Computed values

a Σ9(221) grain boundary in Cu with S for its roomy atom by PET-MAD (a learned potential) -> segregation energy per defect -0.0848 eV, boundary energy 0.805 J/m², excess volume 0.985 Å